DFT results

Q: What does HSE give for monoclinic V₂CuGa intermetallic in #11 (remark: doubtful: it includes the strain energy of another functional's geometry)?
A: The energy of formation is -0.16 eV per atom.

Q: What does LDA give for monoclinic scandium gallium aluminum arsenide (Sc₃Ga₄AlAs₈) in #6 (remark: doubtful: it includes the strain energy of another functional's geometry)?
A: The energy of formation is -0.45 eV per atom.

Q: What does PET-OMat-S (machine-learned potential) give for Zr3TiN in C2/m?
A: The energy of formation is -0.71 eV per atom.

Q: What does r²SCAN give for cubic hafnium iridium rhodium arsenide (Hf₄Ir₃RhAs₄) in #215?
A: The energy of formation is -1.05 eV per atom.

Task: estimate the GAM result for rhombohedral zinc aluminum gallium selenide (Zn₂Al₃GaSe₈) in #166.
Answer: energy of formation -0.29 eV per atom

Task: estimate the r²SCAN result for GeSi2 in P21/m.
Answer: energy of formation 0.01 eV per atom

Task: estimate the r²SCAN result for Ba4Mg4As3PO2 in Amm2.
Answer: energy of formation -1.63 eV per atom

Task: estimate the BEEF-vdW result for orthorhombic CrMn₅ intermetallic in #38 (remark: doubtful: it includes the strain energy of another functional's geometry).
Answer: energy of formation 0.14 eV per atom